DFT results

HgCu2Ni (P4/mmm) was studied in LDA, where its volume equals 12.7 Å³/atom.